First-principles data

According to RPBE, rocksalt hafnium mononitride has a mean density of states in a window of roughly ±0.4 eV centred on E_F of 0.292 states/eV per atom.

At the optB88-vdW level, GaAlN2 (P4/mmm) shows a computed min. direct gap of 2.247 eV.

According to DFT-r2SCAN, a (101̄0) slab of manganese monoantimonide (P6₃/mmc, no. 194) (film thickness 13.8 Å) (remark: doubtful: it includes the strain energy of another functional's geometry) has a γ_surf of 0.74 J/m2.

According to PBE+D3(BJ), a 2D sheet of MoSSe (Cm, no. 8) (1L) (remark: doubtful) has an EA of 3.73 eV.

At the DFT-r2SCAN level, a (0001) slab of rhombohedral elemental antimony (film thickness 14.7 Å) shows a WF of 4.24 eV. When Sb (R-3m) is measured, the work function is 4.56 eV (mean of literature values, surface cleanliness less certain).

At the PBEsol+D3(BJ) level, a (112̄0) slab of InAl₂NP₂ (P3m1, no. 156) (film thickness 7.5 Å) shows an EA of 4.19 eV.

At the DFT-PBEsol level, a (100) slab of ordered TiGe₀.₅Si₁.₅ (C2, no. 5) (film thickness 4.2 Å) shows a WF of 4.30 eV.

At the GLLB-SC level, a (110) slab of cubic gallium(III) nitride (film thickness 9.6 Å) shows a computed E_g of 3.24 eV. In the lab, bulk GaN (zincblende, F-43m) shows a band gap of 3.3 eV (0 K).